1. gas-phase dissociative ionization e⁻ + IrCp(C2H4) → IrCp + C2H4⁺ + 2 e⁻: ωB97M-V//ωB97X-D3(BJ) (remark: not checked against measurements; unsure, as CCSD(T) disagrees) 0 K thermochemical limit for the reaction 13.07 eV
2. gas-phase dissociative ionization e⁻ + GaMe(NHMe) → GaMe⁺ + NHMe + 2 e⁻: PBE0-D3(BJ)//ωB97X-D3(BJ) (remark: not checked against measurements) 0 K thermochemical limit for the reaction 9.52 eV
3. the gas-phase dissociative ionization e⁻ + ReO3(OMe) → ReO3 + OCH3⁺ (rearranged) + 2 e⁻: ωB97M-V//ωB97X-D3(BJ) (remark: not checked against measurements) 0 K thermochemical limit for the reaction 11.24 eV
4. the gas-phase dissociative ionization e⁻ + IrMe(CO)3 → IrMe(CO)2⁺ + CO + 2 e⁻: ωB97M-V//ωB97X-D3(BJ) (remark: not checked against measurements; far from the other functionals) 0 K thermochemical limit for the reaction 9.70 eV
5. the gas-phase dissociative ionization e⁻ + AuMe(C2H4) → AuMe + C2H4⁺ + 2 e⁻: r²SCAN-D4//ωB97X-D3(BJ) (remark: not checked against measurements) 0 K thermochemical limit for the reaction 11.47 eV
6. gas-phase ion-pair formation e⁻ + AlH(OMe) → Al(OMe)⁺ + H⁻ + e⁻: r²SCAN-D4//ωB97X-D3(BJ) (remark: not checked against measurements) 0 K thermochemical limit for the reaction 9.48 eV
7. CH3⁻ formation from CH3CO by gas-phase DEA with loss of neutral CO, parent molecule: acetyl radical: ωB97M-V//ωB97X-D3(BJ) (remark: not checked against measurements) 0 K thermochemical limit for the reaction 0.40 eV
8. NO⁺ + Cl + 2e⁻ channel in electron ionization of gaseous ClNO: CCSD(T)//ωB97X-D3(BJ) (remark: not checked against measurements) 0 K thermochemical limit for the reaction 10.74 eV
9. gas-phase ion-pair formation e⁻ + phenol → Ph⁺ + OH⁻ + e⁻: r²SCAN-D4//ωB97X-D3(BJ) (remark: not checked against measurements) 0 K thermochemical limit for the reaction 11.16 eV
10. the gas-phase dissociative ionization e⁻ + MoMeF4 → MoMeF3⁺ + F + 2 e⁻: PBE0-D3(BJ)//ωB97X-D3(BJ) (remark: not checked against measurements) 0 K thermochemical limit for the reaction 12.74 eV
11. gas-phase dissociative ionization e⁻ + TiPhCl3 → TiCl3⁺ + Ph + 2 e⁻: ωB97M-V//ωB97X-D3(BJ) (remark: not checked against measurements) 0 K thermochemical limit for the reaction 11.67 eV
12. gas-phase dissociative electron attachment e⁻ + IrCp(py) → Ir(py)⁻ (as loosely held pieces) + Cp, py: pyridine: PBE0-D3(BJ)//ωB97X-D3(BJ) (remark: not checked against measurements; a ground state's spin is unsure) 0 K thermochemical limit for the reaction 4.62 eV